Computed values

Within DFT-r2SCAN, C<sub>2</sub>H<sub>2</sub>N<sub>4</sub>O<sub>12</sub> [P2<sub>1</sub>/c] (-2.4% isotropic strain within the (010) plane) is found to have an electron band mass of 7.01 m_0.